CsSrBr3 [Pnma], carriers: electrons; PBEsol, with the gap widened to HSE06's; electronic permittivity with the gap widened to HSE06's 2.6; static permittivity with the gap widened to HSE06's 9.3
Ga2SiTe [I-42d]; PBEsol, with the gap widened to HSE06's; electronic permittivity with the gap widened to HSE06's 12.1; static permittivity with the gap widened to HSE06's 14.6
CaGeF6 [Fm-3m]; PBEsol, with the gap widened to HSE06's; electronic permittivity with the gap widened to HSE06's 1.8; static permittivity with the gap widened to HSE06's 4.8
Ca6SnO8 [Fm-3m]; PBEsol, with the gap widened to HSE06's; electronic permittivity with the gap widened to HSE06's 3.2; static permittivity with the gap widened to HSE06's 12.6
ordered Mg0.5Cd0.5Te [P-4m2]; PBEsol, with the gap widened to HSE06's; electronic permittivity with the gap widened to HSE06's 5.8; static permittivity with the gap widened to HSE06's 8.4
Li2CaSiO4 [I-42m]; PBEsol, with the gap widened to HSE06's; electronic permittivity with the gap widened to HSE06's 2.8; static permittivity with the gap widened to HSE06's 10.1
MgP4 (magnesium tetraphosphide) [P21/c]; PBEsol, with the gap widened to HSE06's; electronic permittivity with the gap widened to HSE06's 9.2; static permittivity with the gap widened to HSE06's 12.6
CaZn2As2 [P-3m1]; PBEsol, with the gap widened to HSE06's; electronic permittivity with the gap widened to HSE06's 11.8; static permittivity with the gap widened to HSE06's 21.3
KSmS2 [R-3m]; PBEsol, with the gap widened to HSE06's (remark: 4f levels left out); electronic permittivity with the gap widened to HSE06's 4.5; static permittivity with the gap widened to HSE06's 14.7
CaMg2Sb2 [P-3m1]; PBEsol, with the gap widened to HSE06's; electronic permittivity with the gap widened to HSE06's 9.7; static permittivity with the gap widened to HSE06's 16.9
ordered Sc0.5Ga0.5N [Pmc21]; PBEsol, with the gap widened to HSE06's; electronic permittivity with the gap widened to HSE06's 5.6; static permittivity with the gap widened to HSE06's 12.3
ordered Mg0.5Cd0.5Se [Pna21], carriers: electrons; PBEsol, with the gap widened to HSE06's; electronic permittivity with the gap widened to HSE06's 5.0; static permittivity with the gap widened to HSE06's 8.0
Mg2ZnO3 [Immm], carriers: electrons; PBEsol, with the gap widened to HSE06's; electronic permittivity with the gap widened to HSE06's 3.4; static permittivity with the gap widened to HSE06's 13.8
geikielite (MgTiO3) [R-3]; PBEsol, with the gap widened to HSE06's; electronic permittivity with the gap widened to HSE06's 4.1; static permittivity with the gap widened to HSE06's 18.4
MgCd2S3 [Cmc21]; PBEsol, with the gap widened to HSE06's; electronic permittivity with the gap widened to HSE06's 4.6; static permittivity with the gap widened to HSE06's 7.9
Cd3BeSe4 [P-43m]; PBEsol, with the gap widened to HSE06's; electronic permittivity with the gap widened to HSE06's 6.1; static permittivity with the gap widened to HSE06's 9.6